Simulation summary

With the study of a defect in DD-RSH-CAM (with r2SCAN+rVV10's lattice and size correction), we obtain for a sulfur vacancy (VS) in AcSCl [#62] a DD-RSH-CAM depth of the defect's deepest level from the nearer band edge of 1.51 eV and an anion-vacancy donor transition level below EC calculated with DD-RSH-CAM of 1.08 eV.